{"formula": "RuN2", "sg": "Pnnm", "case": "C substituting for N, 6.25% C", "xc": "HSE06 hybrid DFT", "remark": "doubtful: this method may have relaxed the cell to another structure than the given one", "density of states within about 0.4 eV of the Fermi level [states/eV per atom]": 0.192}
{"formula": "orthorhombic BiScY3Te3", "sg": "Amm2", "xc": "LAK", "density of states within about 0.4 eV of the Fermi level [states/eV per atom]": 0.555}
{"formula": "hexagonal Pt6MoCr", "sg": "P-6m2", "xc": "TM", "density of states within about 0.4 eV of the Fermi level [states/eV per atom]": 1.088, "spin polarisation near the Fermi level [%]": 29.68, "largest spin moment on one atom [μB]": 2.964, "energy of mixing from MoPt3 and CrPt3 in the P63/mmc structure [meV/atom]": -13.36}
{"formula": "Ta2PdC", "sg": "R-3m", "case": "neutral N interstitial, 28-atom cell", "xc": "DFT (PBEsol)", "density of states within about 0.4 eV of the Fermi level [states/eV per atom]": 0.501}
{"formula": "orthorhombic SnZn5Ti2", "sg": "Pbam", "case": "zinc-site silver (site 3 of 3), 1 in 20", "xc": "HISS", "density of states within about 0.4 eV of the Fermi level [states/eV per atom]": 0.344}
{"formula": "tetragonal MoW4Ta5", "sg": "P4/mmm", "xc": "r2SCAN meta-GGA", "density of states within about 0.4 eV of the Fermi level [states/eV per atom]": 0.740}
{"formula": "tetragonal Sn4Ir3RhCa2", "sg": "P-4m2", "case": "neutral vacant tin site (site 2 of 3), 30-atom cell", "xc": "SG4", "density of states within about 0.4 eV of the Fermi level [states/eV per atom]": 0.487}
{"formula": "monoclinic Nb2B3", "sg": "C2/c", "case": "boron-site gallium (site 1 of 3), 1 in 30", "xc": "HSE06 hybrid DFT", "density of states within about 0.4 eV of the Fermi level [states/eV per atom]": 0.242}
{"formula": "MoNiAs", "sg": "P-62m", "case": "Ge substituting for As (3-fold site), 1 in 9", "xc": "SG4", "density of states within about 0.4 eV of the Fermi level [states/eV per atom]": 0.713}
{"formula": "tetragonal Mo2SrSi2C", "sg": "P4/mmm", "case": "carbon-site oxygen, 1 in 4", "xc": "vdW-DF3-opt2", "density of states within about 0.4 eV of the Fermi level [states/eV per atom]": 0.539}
{"formula": "tetragonal ZnAu2Mg3", "sg": "P4/mmm", "xc": "HSE06 hybrid DFT", "remark": "doubtful", "density of states within about 0.4 eV of the Fermi level [states/eV per atom]": 0.231}
{"formula": "TiVSn2S8", "sg": "P2/m", "xc": "r²SCAN+D3(BJ)", "density of states within about 0.4 eV of the Fermi level [states/eV per atom]": 0.275, "spin polarisation near the Fermi level [%]": 57.37, "largest spin moment on one atom [μB]": 1.106}